With ωB97X-D3(BJ), we obtain for the reactant-side complex (gas-phase insertion, AlH(CH3)2 + SiHCl → Al(SiH2Cl)(CH3)2) (calculated as a singlet) a Al-H distance (bond that the reaction breaks) of 1.57 Å, a Al-H Mayer bond order (bond that the reaction breaks) of 0.96, a Al-Si distance (bond that the reaction forms) of 2.62 Å, a Al-Si Mayer bond order (bond that the reaction forms) of 0.34, a Si-H distance (bond that the reaction forms) of 3.59 Å and a Si-H Mayer bond order (bond that the reaction forms) of 0.00.